At the ωB97M(2)//PBE0-D3(BJ) level, the gas-phase reaction ZrI(NMe2)3 → Zr(NMe2)3 + I (remark: not checked against measurements) shows a bond dissociation enthalpy at 298 K of 395.6 kJ/mol.